Crystal  Symmetry  System  Method  Remark  Result
Mn₃FeAl₄  P4/mmm, No. 123  -  WC  -  average DOS within approximately ±0.4 eV of the Fermi level 0.833 states/eV per atom; electron spin polarization in an energy window around EF -40.57 %; maximum spin magnetic moment on a single atom 2.030 Bohr magnetons
Ag₃BiSe₄  Pmn2₁, No. 31  As_Se (site 1 of 3), sublattice concentration 1/16  LDA  -  average DOS within approximately ±0.4 eV of the Fermi level 0.588 states/eV per atom
HfPd₂Cu  I4/mmm, No. 139  (100) face, t_film = 3.9 Å  SevenNet-0 (machine-learned potential)  -  specific surface energy 1.55 J m-2
Zr₄PN₂  Cmcm, No. 63  O_N, sublattice concentration 1/8  r²SCAN  -  substitution energy -1.44 eV
Y₂Nb₂C₃  C2/m, No. 12  -  HISS+SOC  -  average DOS within approximately ±0.2 eV of the Fermi level 0.290 states/eV per atom
Mg₆MnGa₂  P6̄2m, No. 189  (101̄0) face, t_film = 13.9 Å  MS1  not the ground state  computed band gap 0.00 eV
Ti₅Ga₂Sn  Fmmm, No. 69  Ge_Sn, sublattice concentration 1/4  HSEsol  -  average DOS within approximately ±0.4 eV of the Fermi level 0.681 states/eV per atom
Sc₂Se  P3̄m1, No. 164  P_Se, sublattice concentration 1/9  r2SCAN+SOC  doubtful: it includes the strain energy of another functional's geometry  substitution energy 0.43 eV
Pt2Si  P-62m  Ni substituting for Pt (11-fold site), 16.7% Ni  LDA  -  average DOS within approximately ±0.4 eV of the Fermi level 0.266 states/eV per atom
Sr₂ZnPAs  P2₁/m, No. 11  (100) face, t_film = 14.1 Å  PBEsol  -  ionization potential (IP) 3.08 eV
NaSe₂  I4̄2d, No. 122  Te_Se (4-fold site), sublattice concentration 1/32  PET-OMAD-S (machine-learned potential)  -  substitution energy 0.27 eV
A15 Nb₃Al  Pm3̄n, No. 223  Cd_Al, 12.5% Cd doping  HSE12s  -  average DOS within approximately ±0.4 eV of the Fermi level 0.999 states/eV per atom